Simulation summary

Compound, System, Method, Remark, Result
B adlayer on the Rh(211) surface, supercell area of 1.07 nm², r2SCAN+rVV10//rev-vdW-DF2, the surface itself rearranges; lies above a mixture of thinner and denser layers in rev-vdW-DF2; the slab's lower magnetic state isn't used, "mean formation energy per adsorbate at 5.6 per nm², against BH3(g) and H2(g) -2.08 eV; mean formation energy per adsorbate at 11.2 per nm², against BH3(g) and H2(g) -1.89 eV"
adsorbed (CH3)3CN layer on Si-terminated h-MoSi2(10-11), supercell area of 1.78 nm², r2SCAN+rVV10//rev-vdW-DF2, "not checked against measurements; the surface itself rearranges; at best metastable in rev-vdW-DF2; may be far too high, as forms that rebuild the surface were set aside", "mean formation energy per adsorbate at 5.1 per nm², referenced to CH4(g), NH3(g) and H2(g) 3.52 eV"
layer of adsorbed C5H7O2 on a Mo(111) slab, "1.2 nm² cell, acac: acetylacetonate", RPBE//rev-vdW-DF2, "not checked against measurements; a forced packing, past saturation", "mean formation energy per adsorbate at 5.0 per nm², referenced to CH4(g), H2O(g) and H2(g) 6.90 eV"
an adlayer of CHC on Si-terminated C49-TiSi2(021) (axes a < c < b), 1.36 nm² cell, optB88-vdW//rev-vdW-DF2, not checked against measurements; the surface itself rearranges, "mean formation energy per adsorbate at 15.5 per nm², against CH4(g) and H2(g) 3.58 eV"
Ru(10-11) slab with a CH3C adsorbate layer, supercell area of 0.93 nm², rev-vdW-DF2, -, "mean formation energy per adsorbate at 1.1 per nm², against CH4(g) and H2(g) 0.43 eV; mean formation energy per adsorbate at 3.2 per nm², against CH4(g) and H2(g) 0.48 eV; mean formation energy per adsorbate at 4.3 per nm², against CH4(g) and H2(g) 0.57 eV; mean formation energy per adsorbate at 5.4 per nm², against CH4(g) and H2(g) 0.65 eV; mean formation energy per adsorbate at 6.5 per nm², against CH4(g) and H2(g) 0.71 eV; mean formation energy per adsorbate at 7.6 per nm², against CH4(g) and H2(g) 0.78 eV"